Computed values

1. WHfAg₂O₆ in R-3: PET-OMAD-S (machine-learned potential) second-order elastic constant C44 74.40 GPa, ν (Hill average) 0.339, polycrystalline longitudinal sound velocity 5.386 km/s, shear sound speed (polycrystalline) 2.661 km/s, Debye temperature from elastic constants 388.0 K
2. W₂CrCN₂ in C2, external pressure of 5 GPa: r2SCAN+rVV10 calculated band-gap energy 0.00 eV
3. Ag2CdGeTe2Se2 in C2: r²SCAN enthalpy of formation -0.28 eV/atom
4. Ta5W in P-3m1, at 4 GPa: SevenNet-l3i5 (machine-learned potential) volume 17.7 A^3/atom
5. GeSiO₄ in I4₁md, under uniaxial strain of -2% in the [110] direction: GGA-PBEsol lowest optical phonon frequency at Γ (imaginary shown as negative) 187.2 cm⁻¹, average lattice thermal conductivity at 300 K 31.81 W/mK, lattice thermal conductivity perpendicular to the c axis at 300 K 28.28 W/mK, lattice thermal conductivity in the c direction at 300 K 38.85 W/mK, orientation-averaged phonon thermal conductivity at 300 K for isotopically pure material 33.05 W/mK
6. LuOI in P4/nmm: PBEsol+D3 enthalpy of formation -3.10 eV/atom
7. La3SbAs2 in Immm: r2SCAN+SOC enthalpy of formation -1.72 eV/atom
8. ZnHg₃MgTe₅ in R3m: GGA-PBEsol enthalpy of formation -0.32 eV/atom
9. NaAsF₆ in R-3: GGA-PBEsol lowest optical phonon frequency at Γ (imaginary shown as negative) 61.48 cm⁻¹
10. PtGe₂ in Pnnm, under biaxial strain of +2% in the (001) plane: HSE density of states within about 0.2 eV of the Fermi energy 0.292 states/eV per atom, mean in-plane stress σ∥ (positive = tensile) 5.890 GPa
11. PbMg₂S₃ in P-3m1: TASK hole effective mass (harmonic mean over directions) 0.442 m0
12. Al₂In₂P₃Sb in Amm2: r²SCAN (remark: without LO-TO splitting) maximum zone-center phonon frequency (no LO-TO splitting) 413 cm⁻¹
13. AgRh₂Y₃ in P4/mmm, under biaxial strain of -0.75% in the (001) plane: HSE calculated band-gap energy 0.00 eV
14. GaIn₃Y₄Se₂ in Pm: DFT-LDA (remark: doubtful: it includes the strain energy of another functional's geometry) enthalpy of formation -1.05 eV/atom
15. MoMg₃As₄ in Pmn2₁: TASK average electron effective mass 1.00 m0
16. LuCoIrGe2 in I-4m2, +0.75% biaxial strain in the (001) plane: PET-OMat-S (machine-learned potential) lowest optical phonon frequency at Γ (imaginary shown as negative) 83.17 cm⁻¹
17. Ta₂Ca₂O₇ in Fd-3m, external pressure of 2.5 GPa: r²SCAN (remark: without LO-TO splitting) maximum zone-center phonon frequency (no LO-TO splitting) 925 cm⁻¹
18. GaIn₂Zr₃ in P4/mmm: DFT-LDA calculated band-gap energy 0.00 eV
19. Zn₂Cd₃Se₃STe in Cm, uniaxially strained by +2% along [010], zero transverse strain: HSE ⟨dNN⟩ 2.529 Å, smallest first-neighbour distance of cadmium 2.571 Å, longest Cd–neighbour distance in the first coordination sphere 2.821 Å
20. Ru₂W₃Ta in Cmmm: PET-OMat-S (machine-learned potential) volume 15.8 A^3/atom
21. HgNaSbTe₄ in I-4: MACE-MPA-0 (machine-learned potential) (remark: doubtful: it relaxed to a cell whose proportions differ from the given one's by over 8%) volume 40.6 A^3/atom
22. Be₂Sn₂SSe₃ in P3m1: GW (G0W0@HSE06) calculated band-gap energy 0.76 eV
23. Sr₂OTe in P4/nmm: SCAN calculated band-gap energy 2.36 eV
24. MgGeO₃ in P2₁/m: HSE06+D3 unit-cell parameter a 5.524 Å, length of lattice vector b 2.974 Å, c 7.454 Å, D_calc 3.970 g/cm3, ⟨dNN⟩ 1.785 Å, angle between the a and c axes of the conventional cell 98.10 °; vs experiment: MgGeO3 (ilmenite, R-3): density 4.97 g/cm³